TiHfGeSiO8 in Pm, monoclinic / PBEsol / mean atomic volume 10.0 Å3/atom
fluorite-type lutetium dihydride in Fm-3m, cubic, neutral Lu vacancy (VLu), 24-atom supercell / TPSS / electronic DOS in a window of about ±0.4 eV centered on the Fermi energy 0.195 states/eV per atom
IrRu2HfO8 in P2/m, monoclinic / PBE / formation enthalpy -1.53 eV per atom
In3Al2P2As3 in Cm, neutral In-on-P antisite (next to 1 Al and 3 In), 30-atom cell / PBE / avg. 1NN radial relaxation around the defect (+ outward, − inward) 0.192 Å / maximum atomic displacement in the host lattice 0.333 Å
t-zirconium oxide(100) surface, 7.2-Å-thick slab / PBE0@PBE / ionization energy 7.42 eV
WTaS2Se2 in P3m1, trigonal, Br incorporated on the Se sublattice (BrSe) (next to 3 W), 1 in every 8 substituted / r2SCAN (remark: doubtful: the cells may differ in a second way, such as a distortion that only some of them made, so their differences needn't come from the stated change) / electronic DOS in a window of about ±0.4 eV centered on the Fermi energy 0.385 states/eV per atom
MoW2NbS8 in P3m1, trigonal, Bi incorporated on the W sublattice (BiW) (site 1 of 2), 1 in every 6 substituted / PBE+D3(BJ) (remark: doubtful) / electronic DOS in a window of about ±0.4 eV centered on the Fermi energy 0.267 states/eV per atom
Sr3As2O8 in R-3m, rhombohedral, neutral O vacancy (VO) (3-fold site), 52-atom supercell, referenced to the pure elements / PBEsol (remark: doubtful: it includes the strain energy of another functional's geometry) / E_form 2.77 eV
SnPbI4 in R-3m, rhombohedral, Sb incorporated on the Sn sublattice (SbSn), 1 in every 4 substituted / PBE+D3(BJ) (remark: doubtful: the moment doesn't fit the electron count, so bands are partly filled on this k-mesh) / net spin magnetisation per cell 0.559 Bohr magnetons / largest single-site spin moment (m_max) 0.138 Bohr magnetons
Nb5Se2S2(001) surface in C2/m, monoclinic, 20.8-Å-thick slab / PET-MAD-S 1.6 (machine-learned potential) / specific surface energy 0.70 J/m^2
chalcopyrite ZnSiAs2 in I-42d / PBE / theoretical density 4.541 g/cm^3 / average nearest-neighbor distance ⟨d_NN⟩ 2.416 Å / a-axis lattice constant 5.673 Å / c 11.06 Å / average distance d_avg from Si to the 4 nearest atoms 2.396 Å [measured: density = 4.7 g/cm³ (chalcopyrite), a = 5.606, c = 10.886 Å (chalcopyrite, 298 K)]
TiC in P63/mmc, neutral Ti vacancy, 32-atom cell, C-rich / r2SCAN / E_form 7.27 eV
Ge2Sc2Te5 in P-3m1, trigonal, neutral Ge vacancy (VGe), 36-atom supercell / rVV10 / avg. 1NN radial relaxation around the defect (+ outward, − inward) -0.007 Å / maximum atomic displacement in the host lattice 0.305 Å
LiGaS2 in P-3m1, (10-10) surface, 9.2 Å film / PBE+D3(BJ) (remark: doubtful: it includes the strain energy of another functional's geometry) / specific surface energy 0.81 J/m^2
silver gallium oxide (AgGaO2) in P3m1, trigonal, (11-20) face, 6.4-Å-thick slab / WC (remark: doubtful: the cells may differ in a second way, such as a distortion that only some of them made, so their differences needn't come from the stated change) / theoretical minimum direct energy gap 0.840 eV [measured: bulk AgGaO2 (β, Pna21): band gap = 2.1 eV]
Cu2AuAsS4 in P-42m, tetragonal, Ge incorporated on the As sublattice (GeAs), 1 in every 4 substituted / PBEsol / a-axis lattice constant 5.398 Å / c 5.212 Å / average nearest-neighbor distance at the 4-coordinate dopant site 2.279 Å / volume change per atom -0.887 %
AlPt3(111) surface in Pm-3m, cubic, 4.5-Å-thick slab / RPBE / vacuum work function 5.06 eV
fcc cobalt(111) surface, 8.0-Å-thick slab / PBEsol / vacuum work function 5.17 eV [measured: Co (fcc, Fm-3m): work function = 5 eV]
mitrofanovite Pt3Te4 in R-3m, rhombohedral, neutral Pt vacancy (VPt) (next to 6 Te), tellurium-rich, 28 atoms/cell / PBE / E_form 1.81 eV
barium hydride chloride (BaHCl), (100)-oriented film, thickness of about 9 Å, with substitution of the outermost Ba by Pb / PBE+D3 / theoretical electronic band gap 2.21 eV
Al3P2As(11-20) surface in P3m1, trigonal, 5.9-Å-thick slab / PBE+D3(BJ) / E_vac − E_CBM 5.13 eV
TiPI in P3m1, trigonal, atomically thin sheet, 2-layer slab / PBE (remark: doubtful) / E_vac − E_CBM 3.76 eV
Cs2Te in Pnma, (010) surface, 8.6 Å film / PBE0@PBE / ionization energy 4.02 eV [measured: Cs2Te (Pnma): ionisation energy = 3.5 eV (photoemission threshold, Eg + Ea)]
Mo4S3Te5 in Pm, monoclinic, neutral Mo self-interstitial (Mo_i), 24-atom supercell, referenced to the pure elements / rev-vdW-DF2 / E_form 3.33 eV